{"compound": "methylated amorphous SiO2 with 2.8 Si-CH3/nm² and 1.4 OH/nm² (model of SiOCH)", "system": "H2O adsorbed on a full inhibitor layer of bis(dimethylamino)dimethylsilane (bound by SiMe2(NMe2)2 + H* → SiC4H12N* + C2H7N; 0.7 per nm²), 1.45 nm² of surface per supercell", "method": "HSE06-D3(BJ)//r2SCAN+rVV10", "remark": "r2SCAN+rVV10 missed its lab check on layers' densities and losses; one patch of a glass that a learned potential made; the slab may have a lower form", "E_ads of the molecule (negative = bound) [eV]": -0.30}